Calculated properties

Task: estimate the DFT (r2SCAN) result for Pt8 Sn1 (space group I4/mmm).
Answer: cell length a 8.410 Å, unit cell dimension c 3.994 Å, D$_{calc}$ 19.74 g/cm3, mean distance to the closest neighbouring atom 2.803 Å and shortest interatomic distance 2.803 Å

Q: What does DFT (LDA) give for Au substituting for As in CdAs2 (space group I4122) (1 in 16) (remark: doubtful: it includes the strain energy of another functional's geometry)?
A: The energy of substitution is 1.33 eV.

Task: estimate the DFT (r2SCAN) result for F substituting for B in Hf4BC3 (space group Pm-3m) (1 in 4).
Answer: energy of substitution -4.43 eV

Task: estimate the DFT (r2SCAN) result for the (11-20) surface of NaZr2AsTe2 (space group R-3m) (4.0 Å film).
Answer: ionization potential 4.18 eV

Task: estimate the HSE12s result for the Ag1 Ca5 Pd4(110) surface (space group P4/mmm) (7.4 Å film).
Answer: density of states within about 0.2 eV of the Fermi energy 0.355 states/eV per atom

Q: What does DFT (r2SCAN) give for the C1 S1 Sc2(11-20) surface (space group P6$_3$/mmc) (8.5 Å film)?
A: The mean distance to the closest neighbouring atom is 2.287 Å, the separation of the film's two opposite outermost atomic planes is 7.610 Å and the shortest interatomic distance is 2.146 Å.

Task: estimate the PET-OMat-S (machine-learned potential) result for N substituting for Se in a sheet of SbSeCl (1 in 10).
Answer: energy of substitution 1.67 eV

Q: What does DD-RSH-CAM give for a Se dopant on a W site in barium tungsten oxide (space group C2/c) (1 in 4)?
A: The calculated widest band gap in the vicinity of the Fermi level is 8.549 eV and the calculated gap between the highest occupied and lowest unoccupied levels is 8.549 eV.

Task: estimate the WC result for the Ag1 Fe1 Sc2(110) surface (space group P4/mmm) (8.8 Å film) (remark: doubtful: it includes the strain energy of another functional's geometry).
Answer: surface energy 1.61 J m-2

Q: What does DFT (r2SCAN) give for the (010) surface of VWMo2Si8 (space group Cmm2) (11.7 Å film)?
A: The calculated electronic band gap is 0.00 eV.

Task: estimate the PET-OMat-S (machine-learned potential) result for Li2Mg3CdSc2Te8 (space group C2).
Answer: enthalpy of formation -0.90 eV per atom

Task: estimate the DFT (r2SCAN) result for a Cd dopant on a Ga site in F6 Ga1 Rb3 (space group P-1) (1 in 4).
Answer: calculated widest band gap in the vicinity of the Fermi level 5.712 eV and calculated gap between the highest occupied and lowest unoccupied levels 0.000 eV

Q: What does r2SCAN+rVV10 give for neutral interstitial O in Be1 Cr1 La3 S7 (space group P6$_3$) (24-atom cell, from the pure elements) (remark: not the ground state)?
A: The E$_{form}$ is -1.09 eV.

Q: What does mBEEF give for a neutral O vacancy (next to 1 Ge, 1 Ti and 1 Zr) in Zr2TiGeO8 (space group C2/m) (36-atom cell)?
A: The calculated widest band gap in the vicinity of the Fermi level is 1.566 eV and the calculated gap between the highest occupied and lowest unoccupied levels is 1.566 eV.

Task: estimate the hybrid DFT (HSE06) result for neutral Ag on the Ti site in Ag2 K2 S4 Ti1 (space group C222) (36-atom cell).
Answer: calculated widest band gap in the vicinity of the Fermi level 2.216 eV, calculated gap between the highest occupied and lowest unoccupied levels 0.286 eV, total magnetization of the cell 3 μ_B and maximum local spin moment 0.431 μ_B

Q: What does SevenNet-0 (machine-learned potential) give for Al1 As1 In2 N2 (space group Imm2) (remark: without LO-TO splitting)?
A: The highest phonon wavenumber at q = 0 (without LO–TO splitting) is 540 1/cm.